Computed values

## wurtzite gallium mononitride (P6_3mc), Mn dopant on a Ga site (Mn(Ga)), charge +1, spin 3/2, about Cs symmetry, nucleus: Ga with 4 N at 1.93 to 2.00 Å, 3.21 Å from the atom with the most spin, mean of 2 alike
r²SCAN on HSE06 geometries results
CQ(⁶⁹Ga): 15.1 MHz
atomic spin population (Voronoi partitioning): 0.012 electrons